The (010) face of AuMn3Pd2 in Cmmm (12.0 Å thin film) was studied in DFT-PBEsol, where its surface formation energy equals 1.75 J/m². As measured, O2Zr (monoclinic, P21/c) has a mean surface energy of 2.9 J/m² (surface enthalpy, hydrated surface, averaged over facets, calorimetry on nanoparticles). Within DFT (r2SCAN), the (010) face of monoclinic O2Zr (7.9 Å thin film) (remark: doubtful: it includes the strain energy of another functional's geometry) is found to have a surface formation energy of 2.52 J/m².